Calculated properties

| compound | symmetry | method | electric field gradient V_zz at Au [×10²¹ V/m²] | electric field gradient asymmetry η at the gold nucleus | Au NQCC (absolute value) [MHz] | highest Au NQR frequency [MHz] |
|---|---|---|---|---|---|---|
| AuGa6Pd5 | Cmmm | r²SCAN | 2.29 | 0.39 | 30.2 | 15.5 |
| RbNaAuAs | P21/m | r2SCAN+rVV10 | -48.0 | 0.49 | 635 | 330 |